Computed values

NiAsO4 in I41md; PBEsol; magnetic moment 0.2 μB per atom
Ni3Sn-type UPt₃, (0001) face, slab thickness = 9.9 Å; rVV10; magnetic moment 0.4 μB per atom
Ti2VSn, (110) film, about 12 Å thick (on the ordered crystal's own axes), with Pb for the outermost Sn; BEEF-vdW (remark: doubtful: the cells may be in different spin or electronic states, so their differences needn't come from the stated change); magnetic moment 0.2 μB per atom
rhombohedral CoPtF₆ in R3̄, (101̄0) face, slab thickness = 4.3 Å; r²SCAN+rVV10; magnetic moment 0.5 μB per atom
NaFeGe₂O₆ pyroxene, (0 0 1) face, slab thickness = 7.9 Å; MS1 (remark: not the ground state); magnetic moment 0.5 μB per atom
tetragonal CeAu₄Zn₂ in I4/mmm, (1 0 0) face, slab thickness = 6.9 Å; rVV10; magnetic moment 0.1 μB per atom
TiCrCl₆, two-dimensional crystal; SOGGA; magnetic moment 0.5 μB per atom
tetragonal FeCoPd₄ in P4/mmm, (1 1 0) face, slab thickness = 7.6 Å; r2SCAN; magnetic moment 1.2 μB per atom